[PBEsol] tetragonal LaAg2Ga2 in I4/mmm, no. 139: elastic modulus C33 = 118.9 GPa, elastic modulus C44 = 40.18 GPa, Poisson's ratio (Hill) = 0.331, longitudinal acoustic velocity (polycrystalline average) = 4.058 km/s, isotropic aggregate VS = 2.039 km/s, Debye temperature from elastic constants = 249.1 K
[PBEsol] tetragonal Zr4RuRh in P4/mmm, no. 123: elastic modulus C33 = 202.7 GPa, elastic modulus C44 = 66.88 GPa, directionally averaged bare plasma frequency = 3.946 eV, Drude plasma frequency for light polarized in the basal plane = 4.386 eV, Drude plasma frequency for light polarized along c = 2.871 eV, ⟨ρλ⟩ (orientational average) = 13.01 10⁻¹⁶ Ω m²
[PBEsol] Nb6TaZn in I4/mmm: elastic modulus C33 = 236.8 GPa, elastic modulus C44 = 26.67 GPa, Poisson's ratio (Hill) = 0.399, longitudinal acoustic velocity (polycrystalline average) = 4.828 km/s, isotropic aggregate VS = 1.977 km/s, Debye temperature from elastic constants = 258.1 K
[PBEsol] hexagonal ordered Mg0.5Zn1.5Ni in P6/mmm, no. 191: elastic modulus C33 = 247.0 GPa, elastic modulus C44 = 57.34 GPa, Poisson's ratio (Hill) = 0.292, longitudinal acoustic velocity (polycrystalline average) = 5.314 km/s, isotropic aggregate VS = 2.878 km/s, Debye temperature from elastic constants = 397.0 K
[rVV10] LaHCl2 in R3m: elastic modulus C33 = 27.87 GPa, elastic modulus C44 = 8.92 GPa, Poisson's ratio (Hill) = 0.250
[PBEsol] tetragonal YAuInAl4 in P4/mmm, no. 123: elastic modulus C33 = 142.3 GPa, elastic modulus C44 = 18.71 GPa, Poisson's ratio (Hill) = 0.322, longitudinal acoustic velocity (polycrystalline average) = 4.553 km/s, isotropic aggregate VS = 2.331 km/s, Debye temperature from elastic constants = 288.5 K
[BEEF-vdW] CsAuS2 in P4/mbm: elastic modulus C33 = 95.01 GPa, elastic modulus C44 = 7.82 GPa, Poisson's ratio (Hill) = 0.279, longitudinal acoustic velocity (polycrystalline average) = 2.580 km/s, isotropic aggregate VS = 1.428 km/s, Debye temperature from elastic constants = 150.2 K
[r²SCAN] tetragonal Y2ZrP3 in I4/mmm, no. 139: elastic modulus C33 = 253.7 GPa, elastic modulus C44 = 56.90 GPa, Poisson's ratio (Hill) = 0.217, longitudinal acoustic velocity (polycrystalline average) = 6.553 km/s, isotropic aggregate VS = 3.939 km/s, Debye temperature from elastic constants = 468.6 K